Crystal & Space group & System & Theory & Remark & Lowest stable charge state [e] \\
\hline
monoclinic HfO2 & P21/c & Zr on Hf's site next to a vacancy of Hf & HSE06 hybrid DFT & Zr_Hf–v_Hf(-4) may not be converged; shallow levels aren't counted & -4 \\